First-principles data

aqueous species Mo(OH)(H2O)5²⁺, octahedrally coordinated, quartet spin state | ωB97M-V/SMD//B3LYP-D4 with no outer waters | Wiberg bond order from Mo to hydroxide: 0.71 | lowest Wiberg bond order from Mo to water: 0.27 | highest Wiberg bond order from Mo to water: 0.35